formula  space group  method  result
AlCaGe  P-6m2  DFT (PBE)  ρ_calc 3.34 g/cm^3; decomposition energy (negative if stable) 44 meV atom⁻¹; atomisation energy per atom 3.47 eV atom⁻¹; DOS at EF 0.36 per eV per atom
FrAgAt2  I4/mcm  HSE06 hybrid DFT  calculated minimum direct band gap 2.59 eV
Ba2MoO6Ti  I4/mmm  r2SCAN+U  ρ_calc 6.47 g/cm^3
V3Pd2H3  I4/mmm  DFT (PBE)  cell volume per atom 9.7 A^3/atom